First-principles data

According to ωB97X-D3(BJ), gaseous B(CF3)2⁺ (singlet, rearranged, cation of: bis(trifluoromethyl)boron) has a distance between the closest pair of boron and carbon atoms of 1.718 Å.
At the ωB97X-D3(BJ) level, gaseous BMe2(iPr) (name: isopropyldimethylborane) shows a smallest boron–carbon internuclear separation (central atom to ligand) of 1.575 Å, a longest center-to-ligand B–C distance of 1.585 Å and a C–B–C angle of 120 deg.